CsKPdCl4 (No. 74) / PET-OMAD-S (machine-learned potential) / bulk modulus K: 12 GPa
In4AlGaP4As2 (C222) / GFN1-xTB (tight binding) / bulk modulus K: 66 GPa
Fe2CoAg (No. 47) / PBE / bulk modulus K: 134 GPa
NbMoSi3C5 (Cm) / PET-MAD-S 1.6 (machine-learned potential) / bulk modulus K: 191 GPa
Si3GeN4O2 (No. 1) / SevenNet-0 (machine-learned potential) / bulk modulus K: 117 GPa
InGa5P3As3 (No. 8) / GFN1-xTB (tight binding) / bulk modulus K: 65 GPa
In4B4N4AsP3 (No. 156) / PET-OMat-S (machine-learned potential) / bulk modulus K: 118 GPa
ordered AlAs0.75P0.25 (No. 215) / PET-MAD-S 1.6+D3(BJ) (machine-learned potential) / bulk modulus K: 72 GPa
KRb2Bi (No. 216) / PET-MAD-S 1.6 (machine-learned potential) / bulk modulus K: 12 GPa
Hf2ZrSe3Te3 (No. 156) / PBE+D3(BJ) / bulk modulus K: 33 GPa
Sn2SSe3 (P2/m) / SevenNet-0+D3(BJ) (machine-learned potential) / bulk modulus K: 36 GPa
SnSi4C5 (R3m) / GFN1-xTB (tight binding) / bulk modulus K: 199 GPa
zinc-blende Si0.5Ge0.5 / PBE / bulk modulus K: 75 GPa
Na2TaNbO6 (No. 146) / PBEsol / bulk modulus K: 128 GPa
Ga3PAsSb (No. 156) / MACE-MPA-0 (machine-learned potential) / bulk modulus K: 58 GPa
Li2AsPSe4 (P1) / PET-MAD-S 1.6 (machine-learned potential) / bulk modulus K: 21 GPa
Cd4Zn2TeS5 (C2) / PBEsol / bulk modulus K: 61 GPa
SnHfGe2O8 (No. 3) / SevenNet-l3i5 (machine-learned potential) / bulk modulus K: 192 GPa
Co4AlFe3 (Im-3m) / PET-OMat-S (machine-learned potential) / bulk modulus K: 177 GPa
HfZrGe2O8 (No. 82) / MACE-MPA-0+D3(BJ) (machine-learned potential) / bulk modulus K: 220 GPa
SiGe3C2O2S2 (No. 1) / MACE-MPA-0 (machine-learned potential) / bulk modulus K: 44 GPa
indium(III) antimonide (InSb) / PBE+D4 / bulk modulus K: 42 GPa; vs expt.: bulk modulus 47.4 GPa (zincblende)
Zn4TeSe2O (No. 111) / PBE / bulk modulus K: 62 GPa
Cd2ZrTiO6 (R3) / PBEsol / bulk modulus K: 147 GPa
Mo2CSi (No. 31) / SevenNet-0 (machine-learned potential) / bulk modulus K: 207 GPa
CdZn3Se2Te2 (No. 35) / PBE / bulk modulus K: 47 GPa
Mg2SiGeO6 (No. 8) / MACE-MPA-0 (machine-learned potential) / bulk modulus K: 141 GPa
GaAlO3 (No. 161) / MACE-MPA-0 (machine-learned potential) / bulk modulus K: 219 GPa
TaTi2NbO8 (No. 47) / MACE-MPA-0 (machine-learned potential) / bulk modulus K: 199 GPa
ZnCd7S4Se3Te (No. 6) / PET-OMAD-S (machine-learned potential) / bulk modulus K: 55 GPa
Si5Ge2C (No. 111) / r2SCAN+rVV10 / bulk modulus K: 109 GPa
Ga4TeSe2S (No. 8) / r2SCAN+D3(BJ) / bulk modulus K: 30 GPa